* NH3 adsorbed on Ru(10-15) precovered with 1.8 PhEt per nm², 1.69 nm² cell, PhEt: ethylbenzene: optB88-vdW//rev-vdW-DF2 (remark: the same calculation in rev-vdW-DF2 missed its lab check on clean surfaces; the clean surface's cell may differ in width) adsorption energy penalty vs. the clean surface (positive = weaker binding) 0.38 eV
* OH adsorbed on Rh(111) precovered with 1.9 (MeCp) per nm², 1.57 nm² cell: RPBE//rev-vdW-DF2 (remark: the same calculation in rev-vdW-DF2 missed its lab check on clean surfaces; the clean surface's cell may differ in width) adsorption energy penalty vs. the clean surface (positive = weaker binding) -0.03 eV